DFT results

aluminium nitride, carbon dopant on a nitrogen site (CN) by DD-RSH-CAM → shortest C–Al bond length, q = +1 1.98 angstrom, distance of the C atom from the lattice site, charge +1 0.09 angstrom, shortest C–Al bond length, q = 0 1.94 angstrom, distance of the C atom from the lattice site, charge 0 0.08 angstrom
α-AlF3 (R-3c), C on F's site by HSE06 hybrid DFT → shortest C–Al bond length, q = 0 1.98 angstrom, distance of the C atom from the lattice site, charge 0 0.16 angstrom, shortest C–Al bond length, q = -1 1.87 angstrom, distance of the C atom from the lattice site, charge -1 0.23 angstrom, shortest C–Al bond length, q = -2 1.90 angstrom, distance of the C atom from the lattice site, charge -2 0.66 angstrom
monoclinic ordered Ga0.125Al0.875N (Cm), carbon dopant on a nitrogen site (CN), ordered alloy, 2a site coordinated by 3 Al and 1 Ga at an average distance of 1.91 Å by r2SCAN meta-GGA (remark: this charge state isn't settled) → shortest C–Al bond length, q = 0 1.94 angstrom, distance of the C atom from the lattice site, charge 0 0.05 angstrom